{"compound": "tetragonal Al₂SbAs", "space_group": "P-4m2", "system": "interstitial Ti (Tiᵢ), chemically ordered alloy", "method": "r2SCAN+rVV10", "Ti–Al nearest-neighbour bond length for charge +2 [Å]": 2.76, "Ti–Al nearest-neighbour bond length for charge +1 [Å]": 2.74}